Simulation summary

Crystal, Case, Theory, Born effective charge Z* of La (average) [e], Born effective charge Z* of Hf (average) [e], Born effective charge Z* of O (average) [e]
6.25 cat.% La-doped HfO2 in the m-phase (P21/c) with 1.56% of its O sites vacant for charge balance and the dopants progressively filling adjoining cation layers perpendicular to the b direction of the ferroelectric cell, "relaxed lattice, Hf30La2O63 simulation cell", r2SCAN+rVV10, 4.28, 5.12, -2.57
"monoclinic HfO2:La (P21/c), 12.5% cation-site substitution, compensating V_O on 3.12% of the O sites, dopants filling adjacent cation planes plane by plane normal to the polar-phase a axis", "relaxed lattice, Hf28La4O62 simulation cell", r2SCAN+rVV10, 4.21, 5.10, -2.58